monoclinic SrCa<sub>2</sub>GeS<sub>4</sub> [No. 6]
functional: DFT (r2SCAN)
total magnetic moment per atom: 0.0 Bohr magnetons per atom